compound  symmetry  method  lowest ω_opt(Γ) (< 0 if imaginary) [cm⁻¹]
AuAg3Ti4Zr4  I4mm  SevenNet-l3i5 (machine-learned potential)  37.71
Cu5O8  F-43m  PET-OMat-S (machine-learned potential)  127.0
TaWAs2  Imm2  DFT-PBEsol  102.0
GaAg7  Pmmm  DFT-PBEsol  52.37
Ir4P4Se3S  R3  PET-OMat-S (machine-learned potential)  120.2
C10H6N2O4  P-1  PET-OMat-S+D3(BJ) (machine-learned potential)  60.46
ZnMg3Ba4  P4/mmm  DFT (LDA)  40.10
V2Zr2Si3  C2/m  PET-OMAD-S (machine-learned potential)  115.0
Ru5Nb3Ti2  P4/mmm  hybrid DFT (HSE06)  -117.8
MoHf4N3  P6_3/mmc  MACE-MPA-0 (machine-learned potential)  26.54
delta-titanium dihydride  Fm-3m  DFT-PBEsol  1162
TlZr5  Amm2  PET-OMat-S (machine-learned potential)  49.13